At the rev-vdW-DF2 level, CCN(a) → CN(a) + C(a), RuAl(100), Al termination (remark: not checked against measurements) shows a ΔE_rxn (species adsorbed separately) of 0.82 eV.
According to r2SCAN, a Zn atom (bonded to 3 O; to 4 O without the defect; 2.37 Å from the defect) at an O vacancy (charge +2; the missing O was bonded to 1 Ga and 2 Zn; nearest metals Zn at 2.2 Å, Zn at 2.4 Å, Ga at 2.5 Å, Ga at 2.7 Å and Ga at 2.7 Å) in amorphous InGaZnO₄ quenched at 270 K/ps (remark: not checked against measurements; a learned potential made the glass; includes a lasting rearrangement of the glass; without the cell's charged background, about 0.2 eV higher per unit of positive charge; with the core hole its sign may differ) has an initial-state ΔBE(Zn 1s) vs. the Zn mean in the defect-free film of 0.63 eV and an initial-state zinc 1s core-electron binding energy minus that of the same atom without the defect of 0.72 eV.
At the HISS level, a-InGaZnO (In:Ga:Zn = 1:1:4) with one O atom replaced by F (O site, host d(O–Zn) = 1.91, 1.95, 1.96 Å and d(O–In) = 2.18 Å, EF = E_CBM, μ = ½E(F₂) and ½E(O₂)) (remark: a learned potential made the glass; not checked against measurements; one site in one model; includes a lasting rearrangement of the glass) shows a formation energy at charge -1 of 0.86 eV.
At the rev-vdW-DF2 level, F absorbed interstitially just under the (0001) surface of Ru (F: 1.7 at./nm², strongest-binding site 2.15–4.3 Å deep) (remark: this method missed its lab check on pure metals) shows a solution energy E_sol of F relative to HF(g) − ½ H₂(g) (E_sol < 0 exothermic) of 5.97 eV and a ΔE relative to on-surface F of 6.41 eV.
At the HSE06 (relaxed in HSE06) level, oxygen interstitial (O_i) in amorphous Ga-Zn oxide with Ga:Zn = 1:5 (at a site where it rests at charge 0 as a peroxide ion, with O bonded to Zn at 1.97 Å, Zn at 2.26 Å, Zn at 2.31 Å, Zn at 2.35 Å, and O bonded to Zn at 2.01 Å, Zn at 2.16 Å) (remark: a learned potential made the glass; not checked against measurements, and a related check on crystals missed; one site in one model) shows a trap depth Ec − Et (-/0) of 0.78 eV, a trap depth Ec − Et (2-/-) of 1.35 eV, a trap level Et − Ev (2-/0) of 1.50 eV, a trap level Et − Ev (-/0) of 1.79 eV and a trap level Et − Ev (2-/-) of 1.22 eV.
According to r²SCAN ΔSCF on r²SCAN+rVV10 geometries, a Cl atom (bonded to In; one of 3 alike) of intact adsorbed InCl3 on Si(100)-(2×1), with one H on each dimer atom (coverage 0.85 per nm²) (remark: its lab check passed, but had no case like this; at best metastable, as a reacted form is lower) has a Cl 2p3/2 core-level binding energy (CLBE, from the surface's pre-adsorption vacuum level, aligned to one measured peak) of 203.56 eV.
At the RPBE//r²SCAN+rVV10 level, the etch step (*Ge)(*GeH)2GeH + HF(g) + H2O(g) → (*Ge)(*GeH)2GeF + H2(g) + H2O(g) (HF replacing H, with H2O as the proton's relay) on Ge(110), with one H on each top Ge atom (1.36 nm² cell) (remark: r2SCAN+rVV10 missed its lab check on barriers) shows an energy barrier from the adsorbed reactants to the transition state of 1.75 eV, a TS energy relative to isolated reactants of 1.49 eV and an energy barrier for the back reaction from the adsorbed product complex of 1.87 eV.
According to binary-encounter-Bethe (BEB) theory on Hartree-Fock orbitals with an ωB97M-V threshold, gaseous SiBrI2 (name: bromodiiodosilyl radical) (remark: not checked against measurements) has a total ionisation cross section σ_ion for 70 eV electrons of 16.8 Å², a total ionisation cross section σ_ion for 100 eV electrons of 15.4 Å², a total ionisation cross section σ_ion for 200 eV electrons of 11.2 Å², a total ionisation cross section σ_ion for 500 eV electrons of 6.12 Å² and a total ionisation cross section σ_ion for 1000 eV electrons of 3.61 Å².
According to transition-state theory on HSE06-D3(BJ)//r²SCAN+rVV10, the reaction O-[C4H12NSi]* + HfCp2Me2 → O-Hf(C5H5)2Me* + [C4H12NSi]Me (HfCp2Me2 = bis(cyclopentadienyl)dimethylhafnium) at a full inhibitor layer of bis(dimethylamino)dimethylsilane (bound by SiMe2(NMe2)2 + H* → SiC4H12N* + C2H7N; 2.1 per nm²) on non-crystalline SiO₂ with 4.1 surface OH groups per square nanometer (1.45 nm² supercell, gas pressure 10 Pa) (remark: not checked against measurements; a higher saddle may lie on the way; from a constrained structure, not a true saddle; one patch of a glass that a learned potential made; the slab has a lower form; with estimated vibrations) has a log10(k/s⁻¹) from the adsorbed state at 250 °C of -16.9.
According to r²SCAN+rVV10, RuCpEt(CO)2 adsorbed on amorphous Si3N4 with 4.3 NH2 and 4.3 NH per nm² (coverage 0.86 per nm², reacted: 1 of its C on 1 N, 1 of its O on 1 Si, inserted into a surface bond, and in the surface 1 Si-N bond opened) (remark: not checked against measurements; one small patch, and a learned potential made the glass; the surface is metastable, as it has a lower form; other products may be lower) has an energy change on reactive adsorption of the gas-phase molecule (negative if exothermic) of -1.04 eV.
According to LDA, the wurtzite polymorph of AlN with 4.17 vacancies per 100 cation sites charge-balanced by 4.17 vacancies per 100 N sites (supercell of Al₄₆N₄₆, σij = 0 for all components) (remark: the same calculation in r2SCAN+rVV10 missed its lab check) has a kt² of 9.0 %.
At the r²SCAN+rVV10//rev-vdW-DF2 level, the CN adsorbate on the Si/Ti-terminated Ti₅Si₃(0001) facet (remark: the same calculation in rev-vdW-DF2 missed its lab check; run without spin, with rev-vdW-DF2's change with spin added; the program warned about an electronic state) shows a formation energy referenced to gas-phase CH₄, NH₃ and H₂ of 0.47 eV.
According to r2SCAN, an interstitial H2 molecule in amorphous In-Ga oxide (In:Ga = 1:1) (mean over sites beside voids, Fermi level at the conduction band minimum, against H2 gas) (remark: a learned potential made the glass; not checked against measurements) has a formation energy of intact H₂ in charge state 0 of 0.19 eV.
According to HSE06 (partly with r²SCAN force constants) + T-matrix and Boltzmann transport, La on C's site in 3C-SiC [F-43m] (charge +3, La relaxed off the site, no free-carrier scattering, 1e20 defects/cm³, 300 K, relaxation-time approximation) (remark: the same calculation in r2SCAN missed its lab check on dopants that give free carriers; the defect's scattering is probably a little low; may not be converged in the phonon mesh; from a small supercell, whose images affect the defect strongly) has a frequency up to which the spectral thermal conductivity integrates to 50% of κ_lat of 1.9 THz and a phonon mean free path at 50% cumulative thermal conductivity of 1500 nm.
According to RPBE//rev-vdW-DF2, CH3NHCH2CH adsorbed on Ni(111) (remark: the same calculation in rev-vdW-DF2 missed its lab check) has a formation energy referenced to gas-phase CH₄, NH₃ and H₂ of 3.89 eV.
At the r²SCAN+rVV10 level, an inhibitor layer of iodoethane (bound by EtI → C2H5* + I*) on bare Cu(111) surface (surface cell area 1.48 nm²) (remark: this method missed its lab check on layers' densities and losses) shows a saturated surface coverage, with filling stopped when sites run out or the energy gain per further molecule is more than 0.5 eV below that of the first of 2.7 molecules per nm².
At the r2SCAN level, the nitrogen–vacancy complex (N_{O}–V_{O}) in A-type La₂O₃ (ground-state configuration in each charge state) (remark: not checked against measurements) shows an Ω_rel for q = -1 with EF at the valence-band maximum of 9.3 Å3, a V_rel (q = -1, EF = CBM) of 9.0 Å3, a dE_f/dε_∥ ((001) biaxial strain, tension positive, charge state -1, EF = E_VBM) of -149 meV/% and a strain coefficient of the formation energy for uniaxial stress along [100], tension positive, charge state q = -1, EF = VBM of -28 meV/%.
At the PBEsol on r²SCAN geometries level, densified glassy SiO₂ with a single Li interstitial (charge state q = 0, lowest-energy site per supercell, averaged over supercells) (remark: not checked against measurements; the glass is a bond-switching model; charge or spin leaves the guest in some cells) shows a solution energy relative to bulk Li of 0.24 eV and a solution energy with a gas-phase Li atom as reference of -1.44 eV.
According to PBEsol on r²SCAN geometries, slip by 1/2[1-10] on (111) in AlAs [F-43m] (in the shuffle set, under 3% compressive strain along the plane's normal, counting the work against that constant stress) (remark: not checked against measurements) has an unstable stacking fault energy γ_usf with in-plane relaxation also allowed of 841 mJ/m².
At the r²SCAN+rVV10 level, single Sr atom on suspended h-BN monolayer with a tetravacancy centred on one N whose 6 edge atoms are substituted by O (at its landing site) shows a Bader charge on the Sr atom of 0.81 e, a Hirshfeld magnetic moment of Sr of 0.00 μB, a spin moment of the whole cell (N↑ − N↓) of 0 μB, a minimum Sr–O distance of 2.56 angstrom and a minimum Sr–B distance of 2.98 angstrom.
According to LDA on r²SCAN+rVV10 geometries, a slab model of the tetragonal HfO₂ (110) surface (P42/nmc, free-standing, 6 cation layers) (indices based on a 3.6 × 3.6 × 5.2 Å unit cell, F substituted for 1 O per 26 Å² on each face, 2 F per O removed) (remark: not checked against measurements; it may have no barrier to the lower form; only metastable) has a surface energy (mean of both faces, relative to the crystal and free HF and H2O at 0 K) of 0.47 J m-2, a formation energy relative to bulk monoclinic P21/c and gas-phase HF and H₂O at 0 K of 241.3 meV per cation and a size of the vacuum-level shift from one face to the other of 0.11 eV.
According to HSE06, an As dangling bond (backed by one Al, one Ga and one In) with added H near the interface of Al2O3 on As-terminated In0.5Ga0.5As(001) (0.8 Å inside In₀.₅Ga₀.₅As from interface 2, where its bottom As-terminated (001) surface meets Al₂O₃) (remark: one site in one model; a lower structure may be missing; not checked against measurements) has a H binding energy relative to the gas-phase atom (positive when bound, electron chemical potential at the In₀.₅Ga₀.₅As CBM) of 2.42 eV.
At the PBEsol ΔSCF on r²SCAN+rVV10 geometries level, an N atom (bonded to 3 Si, and to Al of the surface) of intact adsorbed trisilylamine on clean α-Al₂O₃(0001) surface (adsorbate coverage of 0.73 per nm²) (remark: its lab check passed, but had no case like this; at best metastable, as a reacted form is lower) shows a N 1s core-level binding energy (CLBE, from the surface's pre-adsorption vacuum level, aligned to one measured peak) of 403.25 eV.
At the HSE06 on r²SCAN+rVV10 geometries level, Sc-substituted wurtzite AlN (8.33% cation-site substitution) (biaxially strained (+2%) (0001) film, single Al₄₄Sc₄N₄₈ SQS, coherent polarization reversal through the layered hexagonal phase) shows a theoretical bandgap energy (at the transition state) of 3.90 eV.